Computed values

compound	symmetry	theory	energy of formation [eV/atom]
CuHfO₃	R3c, no. 161	DFT-r2SCAN	-2.42